Task: estimate the HSE06 ΔSCF on r²SCAN+rVV10 geometries result for a surface O atom (bonded to H and Si, and to Hf of the adsorbate; level with the adsorbate-free surface's top heavy atom) beside the adsorbed product of the step O-Hf(OMe)3* + H2O → O-Hf(OH)(OMe)2* + MeOH (earlier: Hf(OMe)4 monomer binds at O-H and loses OMe as MeOH) on (101) face of alpha-cristobalite SiO<sub>2</sub> carrying 4.9 hydroxyls per square nanometre as single silanols (at a coverage of 0.61/nm²) (remark: its lab check passed, but had no case like this; the product may have lower forms).
Answer: O 1s binding energy (referenced to the vacuum level of the adsorbate-free surface, calibrated to one measured line) 539.59 eV and O 1s core-level shift with respect to the substrate line 1.64 eV